Calculated properties

crystal, space group, system, method, remark, result
the reaction CHNH2* → NH2* + CH* on Co/Si-terminated CoSi2(110), -, -, RPBE//rev-vdW-DF2, -, "forward barrier Ea,fwd, referenced to the adsorbed reactant 1.24 eV"
SiH4 adsorbed on bare Cu(110), -, "coverage 0.93 per nm², intact", RPBE, "the same calculation in r2SCAN+rVV10 missed its lab check; at best metastable, as a reacted form is lower in r2SCAN+rVV10", "adsorption energy, defined as E(adsorbate/surface) − E(surface) − E(free adsorbate) -0.13 eV"
chlorine interstitial (Cl_i) in amorphous In-Ga oxide with In:Ga = 2:1, -, "charge -1, as a chloride ion, with Cl bonded to Ga at 2.51 Å", r²SCAN, a learned potential made the glass, highest harmonic vibrational frequency of the defect atoms (host fixed) 259 cm⁻¹; Bader charge of that Cl -0.72 e
monoclinic hafnium(IV) oxide, P21/c, "Ir dopant on a Hf site, spin state with total moment 1 μB for defect charge -2 and 0 μB for defect charge -3", r²SCAN, one charge is never the lowest (negative U); this method missed its lab check, transition level ε(−2/−3) measured from the VBM 3.29 eV; transition level ε(−2/−3) measured down from the CBM 1.30 eV
amorphous In-Zn-O with In:Zn = 1:5, -, "O atom (bonded to 4 Zn; 3.63 Å from the defect) at interstitial H (charge -1; as H on metal; nearest metals Zn at 1.6 Å, Zn at 1.9 Å, Zn at 2.4 Å, Zn at 2.4 Å and Zn at 2.9 Å)", r²SCAN, such values missed their lab check; a learned potential made the glass; usually not the lowest form at this charge, ¹⁷O quadrupole coupling constant (C_Q) -2.39 MHz; electric field gradient asymmetry parameter 0.33
"atomic Cl adsorbed on bare NiSi(010), in the setting Pnma, whose b is the shortest axis", -, coverage of 0.89 nm⁻², RPBE, "the thin slab distorts; the surface is metastable, as it has a lower form", minimum Cl-Si distance between adsorbate Cl and surface Si 2.12 Å
gas-phase dissociation ZnMe2(PH3)⁺ → ZnMe2⁺ + PH3, -, -, ωB97M-V//ωB97X-D3(BJ), not checked against measurements, dissociation energy D_0 1.04 eV
"borophosphosilicate glass (Si28B6P4O75, B:P:Si = 3:2:14)", -, "one CH4 molecule, at the bottleneck of one simulation cell, in a ring of 7 Si, 1 B, 3 P and 11 O atoms, centered 2.22 Å from the nearest atom of the unperturbed glass, shortest contact H–O 2.15 Å", PBE0-D3(BJ) on r2SCAN+rVV10 geometries, not checked against measurements; the glass is a bond-switching model, energy barrier for permeation from the gas phase to the highest saddle point on the most favourable path through the glass 0.93 eV; migration energy Em (deepest site to the peak of the lowest-barrier path across the glass) 1.22 eV
"O-covered TiN(111) (1 ML O in the sites the next N layer would occupy), 1/3 of the O carrying H", -, "tetrakis(dimethylamido)zirconium adsorbed, cell footprint 0.93 nm²", r2SCAN+rVV10, "a lower, reacted state exists", "change in the cell's dipole moment on adsorption (positive if its positive end points outward) -0.08 e Å; adsorption-induced change in work function, ΔW 0.14 eV; zero-point energy (ZPE) contribution to the adsorption energy 0.02 eV; entropy of adsorption in the harmonic approximation at 250 °C and 1 bar -200 J/(mol K)"
gaseous NMe3, -, name: trimethylamine, r2SCAN-D4//ωB97X-D3(BJ), this method's mean absolute error is over its lab check's limit, vertical ionization potential 8.19 eV
"dehydrated amorphous SiO2 with strained, exposed Si sites and 1.4 free OH/nm²", -, "Cl atom (in Cl3Hf; bonded to Hf; one of 3 alike) of the adsorbed product of the step O-H* + HfCl4 → O-HfCl3* + HCl, surface coverage 0.69 nm⁻²", HSE06 ΔSCF on r2SCAN+rVV10 geometries, "not checked against measurements; one small patch, and a learned potential made the glass; the surface is metastable, as it has a lower form; the product may have lower forms", Cl 2p3/2 core-level shift with respect to Hf-bound Cl in gaseous HfCl4 -0.76 eV
amorphous carbon-doped silicon oxide (SiCOH) with a methyl/Si molar ratio of one third (represented by Si30C10O55H30), -, "reaction Si-O + H2 → Si-H + H-O of one molecule with one Si-O bond, for one representative 1.61 Å Si–O bond, attacked Si coordinated by 4 O, leaving O by 2 Si, Si–O–Si angle 132°", r2SCAN+rVV10, the glass is a bond-switching model, zero-point correction ΔE_ZPE for the intact molecule adjacent to the bond before reaction (vs. isolated molecule and pristine glass) 0.04 eV; ΔE_ZPE at the TS (vs. free gas + empty glass) 0.14 eV; zero-point contribution to the energy of reaction (referenced to the isolated molecule and pristine glass) 0.26 eV
reaction Ga(NH2)(g) → Ga(g) + NH2(g), -, -, ωB97M-V//ωB97X-D3(BJ), not checked against measurements, bond cleavage energy at 0 K 3.66 eV
the reaction CH3NC(CH3)NC* → CH2NC(CH3)NC* + H* on Ru(10-15), -, -, harmonic transition-state theory on rev-vdW-DF2, this method missed its lab check on barriers, "log10(kf/s⁻¹) at 200 °C 9.6; log10(kf/s⁻¹) at 300 °C 10.1; log10(kf/s⁻¹) at 400 °C 10.4; log10 of the reverse rate coefficient in s⁻¹ per surface site at 300 °C, for unit coverages of the reacting species 5.7"
amorphous 3:2:1 indium-gallium-zinc oxide, -, "O atom (of a hydroxyl; neighbours In at 2.04 Å (which has 5 O), In at 2.16 Å (6 O); H at 0.984 Å; 0.98 Å from the defect) at interstitial H (charge -1; as a hydroxyl; nearest metals In at 2.6 Å, In at 2.7 Å, In at 2.9 Å, In at 2.9 Å and Ga at 3.2 Å)", HSE06 ΔSCF on r2SCAN geometries, "a learned potential made the glass; it may ionize in a larger cell; metals trap two of the electrons, and in HSE06 such forms are almost never as stable as charge +1; without the cell's charged background, about 0.2 eV higher per unit of positive charge", O 1s XPS binding energy shift vs. the mean over O atoms in the defect-free film 1.30 eV
WO2(C2H5)Cl adsorbed on W(110), -, -, rev-vdW-DF2, "some starts fell apart, so it may be short-lived", shortest bond from adsorbate W to surface W 2.59 Å; nearest surface W distance from adsorbate Cl 2.48 Å; nearest surface W distance from adsorbate O 1.93 Å; intramolecular W–C bond length of the adsorbed species 2.14 Å; r(C–C) within the adsorbate 1.54 Å; intramolecular W–Cl bond length of the adsorbed species 2.60 Å